DFT results

AlP (F-43m) at a substitutional Cd doping level of 7.6×10²⁰ cm⁻³ (Al-site dopant fraction x = 3.12%) (non-SOC calculation, ordered array of neutral impurities, host at its undoped r2SCAN lattice constants) was studied in r²SCAN (remark: not checked against measurements), where its Fermi level position below the VBM in a rigid-band model of the undoped host with the same number of holes equals 0.129 eV and its DOS(EF) of the pristine host under equivalent rigid-band hole doping equals 8.5e+21 per eV per cm³.
BP (F-43m) at 6.25% Si occupancy of the P site (2.7×10²¹ Si atoms per cm³) (non-SOC calculation, ordered array of neutral impurities, host at its undoped r2SCAN lattice constants) was studied in r²SCAN (remark: not checked against measurements; the Fermi level is uncertain), where its EV − EF equals 0.492 eV and its Fermi level position below the conduction band minimum equals 1.773 eV.
CdTe (F-43m) at a substitutional Na doping level of 9.0×10²⁰ cm⁻³ (Cd-site dopant fraction x = 6.25%) (ordered neutral dopants, r2SCAN+rVV10 lattice parameters of the pristine host, spin-orbit coupling neglected) was studied in TASK on r2SCAN geometries (remark: not checked against measurements), where its EV − EF equals 0.175 eV and its Fermi level position below the conduction band minimum equals 2.303 eV.
Within LAK on r2SCAN+rVV10 geometries, 2H-MoTe₂ (space group P63/mmc) with Nb replacing 2% of the Mo atoms (2.6×10²⁰ cm⁻³) (periodically doped bulk layered solid, neutral dopants, cell held at the pristine r2SCAN+rVV10 size and shape, no spin-orbit interaction) (remark: not checked against measurements; the sampled k-points may miss some valleys) is found to have an EV − EF of 0.070 eV and a Fermi level position below the conduction band minimum of 0.995 eV.
Be-doped InAlP₂ (P-4m2, 6.25% of In sites substituted, 6.8×10²⁰ cm⁻³) (ordered alloy phase, periodic dopants in the neutral charge state, undoped r2SCAN lattice vectors, spin-orbit effects omitted) was studied in LAK on r2SCAN geometries (remark: not checked against measurements), where its Fermi level position below the valence band maximum of the undoped host at the same hole concentration with a jellium background equals 0.199 eV.
GaAlAs2 (P-4m2) with C on 6.25% of the As sites (1.4×10²¹ cm⁻³) (ordered alloy, periodic array of neutral dopants, at the undoped r2SCAN lattice, no spin-orbit coupling) was studied in TASK on r2SCAN geometries (remark: not checked against measurements), where its EV − EF equals 0.268 eV and its Fermi level position below the conduction band minimum equals 2.187 eV.
Within TASK on r2SCAN geometries, GaSb (F-43m) at 6.25% Mg occupancy of the Ga site (1.1×10²¹ Mg atoms per cm³) (ordered neutral dopants, r2SCAN+rVV10 lattice parameters of the pristine host, spin-orbit coupling neglected) (remark: not checked against measurements) is found to have a Fermi level position below the VBM in a rigid-band model of the undoped host with the same number of holes of 0.415 eV and a DOS(EF) of the pristine host under equivalent rigid-band hole doping of 4.5e+21 per eV per cm³.
Within LAK on r2SCAN+rVV10 geometries, 2H-MoS₂ (space group P63/mmc) with N replacing 1.56% of the S atoms (5.8×10²⁰ cm⁻³) (periodically doped bulk layered solid, neutral dopants, cell held at the pristine r2SCAN+rVV10 size and shape, no spin-orbit interaction) (remark: not checked against measurements) is found to have a Fermi level position below the valence band maximum of the undoped host at the same hole concentration with a jellium background of 0.323 eV.
InAs (F-43m) at 6.25% Sn occupancy of the As site (1.1×10²¹ Sn atoms per cm³) (ordered neutral dopants, r2SCAN+rVV10 lattice parameters of the pristine host, spin-orbit coupling neglected) was studied in r²SCAN (remark: not checked against measurements), where its Fermi level position below the valence band maximum of the undoped host at the same hole concentration with a jellium background equals 0.280 eV.
Within TASK on r2SCAN geometries, GaSb (F-43m) with Mg on 1.56% of the Ga sites (2.7×10²⁰ cm⁻³) (periodic array of neutral dopants, at the undoped r2SCAN+rVV10 lattice, no spin-orbit coupling) (remark: not checked against measurements) is found to have an EV − EF of 0.170 eV and a Fermi level position below the conduction band minimum of 1.072 eV.
Within TASK on r2SCAN+rVV10 geometries, γ-polytype InSe (R3m) where As occupies 2% of the Se sites, dopant density 3.4 × 10²⁰ cm⁻³ (3D bulk layered phase, charge-neutral ordered dopants, site bonded to 3 In, lower half of its layer along z, undoped r2SCAN+rVV10 cell, 3m dopant site, no spin-orbit) (remark: not checked against measurements; another form is close in energy, and other methods may prefer it) is found to have a Fermi level position below the VBM in a rigid-band model of the undoped host with the same number of holes of 0.248 eV and a DOS(EF) of the pristine host under equivalent rigid-band hole doping of 2.3e+21 per eV per cm³.
Within LAK on r2SCAN geometries, GaP (F-43m) at 6.25% Cd occupancy of the Ga site (1.5×10²¹ Cd atoms per cm³) (non-SOC calculation, ordered array of neutral impurities, host at its undoped r2SCAN lattice constants) (remark: not checked against measurements) is found to have a Fermi level position below the VBM in a rigid-band model of the undoped host with the same number of holes of 0.324 eV and a DOS(EF) of the pristine host under equivalent rigid-band hole doping of 7.6e+21 per eV per cm³.
Within LAK on r2SCAN geometries, Si3Ge (P-4m2) with Ga on 0.694% of the Si sites (2.5×10²⁰ cm⁻³) (ordered alloy, periodic array of neutral dopants, site beside 2 Si and 2 Ge, at the undoped r2SCAN lattice, site symmetry mm2, no spin-orbit coupling) (remark: not checked against measurements; another form is close in energy, and other methods may prefer it) is found to have a Fermi level position below the VBM in a rigid-band model of the undoped host with the same number of holes of 0.143 eV and a DOS(EF) of the pristine host under equivalent rigid-band hole doping of 2.9e+21 per eV per cm³.
Within r²SCAN, ZnTe (F-43m) at 6.25% Cu occupancy of the Zn site (1.1×10²¹ Cu atoms per cm³) (ordered neutral dopants, r2SCAN+rVV10 lattice parameters of the pristine host, spin-orbit coupling neglected) (remark: not checked against measurements) is found to have a Fermi level position below the valence band maximum of the undoped host at the same hole concentration with a jellium background of 0.250 eV.
Within LAK on r2SCAN geometries, CdTe (F-43m) with As on 6.25% of the Te sites (9.0×10²⁰ cm⁻³) (periodic array of neutral dopants, at the undoped r2SCAN+rVV10 lattice, no spin-orbit coupling) (remark: not checked against measurements) is found to have an EV − EF of 0.171 eV and a Fermi level position below the conduction band minimum of 1.485 eV.
Si3Ge (P-4m2) with Ga on 1.56% of the Ge sites (1.9×10²⁰ cm⁻³) (ordered alloy, periodic array of neutral dopants, at the undoped r2SCAN lattice, no spin-orbit coupling) was studied in r²SCAN (remark: not checked against measurements), where its Fermi level position below the valence band maximum of the undoped host at the same hole concentration with a jellium background equals 0.124 eV.